Calculated properties

* amorphous InGaZnO4, Zn atom (bonded to 4 O; 3.82 Å from the defect) at interstitial H (charge -1; as a hydroxyl; nearest metals Zn at 2.4 Å, Ga at 2.4 Å, Zn at 2.7 Å, In at 3.1 Å and In at 3.3 Å): DFT (r2SCAN) (remark: such values missed their lab check; a learned potential made the glass; metals trap two of the electrons, and in HSE06 such forms are almost never as stable as charge +1; includes a lasting rearrangement of the glass) quadrupole coupling C_Q of ⁶⁷Zn 19.4 MHz, field-gradient asymmetry η 0.32